DFT results

| Formula | Space group | System | Theory | Electron affinity (EA) [eV] |
|---|---|---|---|---|
| alpha-UO3 | P-3m1, trigonal | (10-10) surface, slab thickness = 19.5 Å | r²SCAN+D3(BJ) | 5.60 |
| Ba2BiNbO6 | C2/m | (010) surface, 9.0 Å film | HSE06 hybrid DFT | 3.12 |
| strontium zirconium titanium oxide Sr2ZrTiO6 | I4/m, tetragonal | (100) surface, slab thickness = 11.2 Å | DFT (PBEsol) | 3.20 |
| cesium aluminum hydride CsAlH2 | Cmcm, orthorhombic | (100) surface, slab thickness = 5.9 Å | HSE06 hybrid DFT | 1.09 |